Task: estimate the r2SCAN meta-GGA result for Zn2GeN2 in P1, triclinic (NM calculation).
Answer: formation energy -0.2 eV/atom

Task: estimate the r2SCAN meta-GGA result for Sc2TiAl in Cmcm, orthorhombic.
Answer: formation energy -0.3 eV/atom

Task: estimate the r2SCAN+rVV10 result for TaNb2Se5 in C2/m.
Answer: formation energy -0.9 eV/atom

Task: estimate the r2SCAN+U result for Mg2FeGaMo2O8 in Pmma, orthorhombic.
Answer: formation energy -2.3 eV/atom